Computed values

When the (100) facet of BaZnO2 (barium zinc oxide) (Pnma, #62) (9.0 Å film) is calculated with r²SCAN, the ionization potential is 3.15 eV.
When the (010) surface of K3LaF6 (C2/m) (13.3 Å film) is calculated with N12, the ionization potential is 7.31 eV.
When the (100) surface of MgHg2SSe2 (Cmc21) (12.7 Å film) is calculated with r²SCAN, the ionization potential is 6.15 eV.
We ran TASK on an ultrathin sheet of PtS2 (platinum sulfide) (R-3m, #166) (2 layers) and found that its ionization potential is 6.26 eV.
We ran r²SCAN+SOC on the (010) Pt6Ge3Si surface (Amm2, #38) (3.5 Å film) and found that its ionization potential is 5.08 eV.
We ran LDA on the (001) surface of Ca2NH (Fd-3m) (12.5 Å film) and found that its ionization potential is 3.44 eV.
When the (010) Mg3S2Se surface (Cc, #9) (18.3 Å film) is calculated with HSE06, the ionization potential is 6.94 eV.
We ran LDA on the (11-20) facet of BaTiSe3 (barium titanium selenide) (P3m1, #156) (9.0 Å film) and found that its ionization potential is 4.17 eV.
We ran PBEsol on the (100) facet of Cs2AuBr7 (cesium gold bromide) (I4/mmm, #139) (11.9 Å film) and found that its ionization potential is 6.15 eV.
When an ultrathin sheet of ScInS3 (scandium indium sulfide) (P21/m, #11) (2 layers) is calculated with vdW-DF2, the ionization potential is 6.75 eV.
We ran r²SCAN on the (100) Al2InAs2Sb surface (I-4m2, #119) (10.6 Å film) and found that its ionization potential is 5.10 eV.
When the (100) Al4GaPAs4 surface (Imm2, #44) (6.0 Å film) is calculated with HLE17, the ionization potential is 6.57 eV.
We ran HSE06 on the (100) surface of AgCd2GaSe4 (I-42m) (15.0 Å film) and found that its ionization potential is 6.48 eV.
When an ultrathin sheet of Mg2NiBr6 (magnesium nickel bromide) (C2/m, #12) (1 layer) is calculated with HSE03, the ionization potential is 7.60 eV.
When the (010) surface of La2OS2 (Cmc21) (7.6 Å film) is calculated with HISS+SOC, the ionization potential is 5.62 eV.
When the (10-10) surface of PbSe (P63/mmc) (10.9 Å film) is calculated with LDA, the ionization potential is 4.83 eV.
We ran r²SCAN on the (010) Al4GaP4As surface (Cm, #8) (5.8 Å film) and found that its ionization potential is 5.72 eV.
We ran HSE06 on the (11-20) facet of KMg2Cd2As3 (potassium magnesium cadmium arsenide) (R-3m, #166) (11.0 Å film) and found that its ionization potential is 4.71 eV.
We ran PBEsol on the (101) Tl2SeCl2Br4 surface (I4/m, #87) (11.6 Å film) and found that its ionization potential is 6.61 eV.
We ran HSE06+D3 on an ultrathin sheet of Hf3TiS8 (hafnium titanium sulfide) (R-3m, #166) (2 layers) and found that its ionization potential is 6.81 eV.
We ran optPBE-vdW on a sheet of In5GaSe3S3 (Cm) (2 layers) and found that its ionization potential is 6.02 eV.
We ran HSE06+D3 on an ultrathin sheet of InSb5Se4Te5 (Cm, #8) (1 layer) (remark: doubtful) and found that its ionization potential is 5.26 eV.
When the (010) Al3InAsSb3 surface (Cm, #8) (8.7 Å film) is calculated with LDA, the ionization potential is 5.10 eV.
When the (100) SrHF surface (P4/nmm, #129) (14.3 Å film) is calculated with r²SCAN, the ionization potential is 4.11 eV.
When the (100) surface of Cd2ZnSeTe2 (Cmc21) (13.2 Å film) is calculated with sX-LDA, the ionization potential is 6.05 eV.
We ran PBEsol on the (11-20) Sr2Ag2PBi surface (P3m1, #156) (4.6 Å film) and found that its ionization potential is 3.33 eV.
When an ultrathin sheet of Sn4Se3S5 is calculated with LDA (remark: doubtful), the ionization potential is 6.36 eV.
We ran AM05 on the (100) AlIn4P3Sb2 surface (I-4m2, #119) (6.4 Å film) and found that its ionization potential is 4.49 eV.
When the (010) surface of SrN6 (Fddd) (5.7 Å film) is calculated with PBEsol, the ionization potential is 5.83 eV.
We ran HSEsol on the (101) Pb2SSe surface (I41/amd, #141) (10.7 Å film) and found that its ionization potential is 4.87 eV.
We ran PBEsol on the (100) facet of Cd2Hg3Te5 (cadmium mercury telluride) (Imm2, #44) (6.9 Å film) and found that its ionization potential is 5.01 eV.
We ran LDA on the (001) low-cristobalite BeF2 surface (8.3 Å film) and found that its ionization potential is 9.67 eV.